Calculated properties

We ran HSE12s on Br2Cl5Cs8Se [P2/m, monoclinic] (dopants far apart) (remark: doubtful: it includes the strain energy of another functional's geometry) and found that its pair interaction energy E_int (negative values indicate attraction) is -0.001 eV.
When MgYZn11 [P1, triclinic] (close dopant pair) is calculated with HSE06 hybrid DFT (remark: doubtful: it includes the strain energy of another functional's geometry), the pair interaction energy E_int (negative values indicate attraction) is 0.120 eV.
We ran TM on As8AuCa4Mg2Pd5 [Amm2, orthorhombic] (close dopant pair) (remark: doubtful: it includes the strain energy of another functional's geometry) and found that its pair interaction energy E_int (negative values indicate attraction) is 0.011 eV.
When Al3B4CGaN7 [P1, triclinic] (pair in the middle configuration) is calculated with r2SCAN meta-GGA (remark: doubtful: the cells may differ in a second way, such as a distortion that only some of them made, so their differences needn't come from the stated change), the pair interaction energy E_int (negative values indicate attraction) is -4.446 eV.
When HfIn7Pt12 [P-6m2, hexagonal] (close dopant pair) is calculated with CHGNet 0.3.0 (machine-learned potential), the pair interaction energy E_int (negative values indicate attraction) is 0.130 eV.
When CaPd7Ta8 [Cm, monoclinic] (close dopant pair) is calculated with PET-OMat-S (machine-learned potential), the pair interaction energy E_int (negative values indicate attraction) is -0.008 eV.
When B7CSc4 [P6/mmm, hexagonal] (dopants far apart) is calculated with HISS (remark: doubtful: it includes the strain energy of another functional's geometry), the pair interaction energy E_int (negative values indicate attraction) is -0.085 eV.
When AsSSe6Sn3Ti [Cm, monoclinic] (dopants far apart) is calculated with PET-OMAD-S (machine-learned potential) (remark: doubtful: it includes the strain energy of another functional's geometry), the pair interaction energy E_int (negative values indicate attraction) is 0.034 eV.
When AlC2Ge13 [Cm, monoclinic] (pair in the middle configuration) is calculated with GFN1-xTB (tight binding) (remark: doubtful: it includes the strain energy of another functional's geometry), the pair interaction energy E_int (negative values indicate attraction) is 0.083 eV.
We ran GGA-PBEsol on As9BiIn8 [Cm, monoclinic] (pair in the middle configuration) and found that its pair interaction energy E_int (negative values indicate attraction) is 0.002 eV.
When Cu4Hg2ISn2Te7 [Cm, monoclinic] (dopants far apart) is calculated with GGA-PBEsol, the pair interaction energy E_int (negative values indicate attraction) is -0.082 eV.
When Mg5NiPRh5 [C2/m, monoclinic] (pair in the middle configuration) is calculated with PET-OMat-S (machine-learned potential), the pair interaction energy E_int (negative values indicate attraction) is 0.011 eV.